a substrate-free HfO2 film with a thickness of 5 cation layers, cut parallel to the (111) plane of the polar Pca21 crystal (polar c axis, 45 Å² surface cell with 2 H2O adsorbed per face and 1 H⁺ moved from the P+ face to the P− face) was studied in one-shot HSE06 on r²SCAN+rVV10 orbitals and geometries (remark: not checked against measurements; sensitive to the arrangement of H), where its change in ionisation energy from the bare film (from the bulk band edge, mean of both faces) equals -1.06 eV.

a substrate-free ZrO2 film with a thickness of 8 cation layers, cut parallel to the (110) plane of the polar Pca21 crystal (c-axis polarization, NH-for-O substitution on both sides of the slab (3 per side, cell area 37 Å²)) was studied in one-shot HSE06 on r²SCAN+rVV10 orbitals and geometries (remark: not checked against measurements; sensitive to the arrangement of H), where its change in ionisation energy from the bare film (from the bulk band edge, mean of both faces) equals -0.28 eV.

Within one-shot HSE06 on r²SCAN+rVV10 orbitals and geometries, a free-standing (101) film of 5 cation layers cut from tetragonal (P42/nmc) Hf0.5Zr0.5O2 (indexed on a 3.6 × 3.6 × 5.2 Å cell, Hf and Zr in alternate planes, with 4 H2O taken up on each face per 45 Å² cell) (remark: not checked against measurements; it may have no barrier to the lower form; sensitive to the arrangement of H; only metastable) is found to have a change in ionisation energy from the bare film (from the bulk band edge, mean of both faces) of -1.85 eV.